InAl<sub>5</sub>As<sub>6</sub> [#5] by HSE06 hybrid DFT -> calculated energy band gap 2.1 eV
Ag<sub>2</sub>Cu<sub>5</sub>(101) surface [#139], 8.2 Å slab by HSE12s -> calculated energy band gap 0.0 eV
Mn6CN2 [P-31m], (11-20) surface, 4.7 Å film by PBEsol+DMFT -> largest long-lived d-shell local moment in the paramagnetic state 3.723 μB, maximum equal-time d-shell moment 3.866 μB
Lu<sub>2</sub>PbCl<sub>2</sub> [#166], sheet, thickness of 2 layers by HSE06+D3(BJ) -> calculated smallest direct gap 1.043 eV
Pd6AuIn8 [R-3], (0001) surface, 11.0 Å film by r2SCAN meta-GGA -> average nearest-neighbor distance 2.727 Å, film thickness (nucleus to nucleus) 9.204 Å, min. internuclear distance 2.708 Å
LiNi2P2 [I4/mmm], Cd substituting for Li, 1 in 5 by DFT (PBEsol) -> substitutional energy 1.7 eV
barium hexafluororhodate(IV) (BaRhF<sub>6</sub>) [#166], O<sub>F</sub>, doped with 16.7% oxygen by optPBE-vdW -> N(E) within ~0.4 eV of E<sub>F</sub> 0.111 states/eV per atom, DOS spin polarization near E<sub>F</sub> -14.90 %, net spin magnetic moment per cell 2 μB, largest atomic spin magnetic moment 0.924 μB
TiRuRhZn(110) surface [#99], 8.6 Å slab by r2SCAN+SOC -> specific surface energy 2.2 J/m^2